Calculated properties

At the GGA-PBEsol level, Ta$_{3}$Ir$_{4}$Cu [Pmmm] shows a mean density of states in a window of roughly ±0.2 eV centred on E$_{F}$ of 0.775 states/eV per atom, a Voigt–Reuss–Hill shear modulus of 105.3 GPa, a polycrystalline Young's modulus (Hill) of 281.9 GPa, an isotropic Poisson ratio (VRH) of 0.338, a polycrystalline longitudinal sound velocity of 4.754 km/s and an isotropic aggregate V$_{S}$ of 2.350 km/s.
According to GGA-PBEsol, Ga$_{3}$P$_{2}$As [P3m1] has an average volume per atom of 20.9 Å^3/atom.